DFT results

At the r2SCAN meta-GGA level, Y5SnGe2 in I4/mcm shows an electronic density of states N(E<sub>F</sub>) with SO coupling of 0.65 per eV per atom.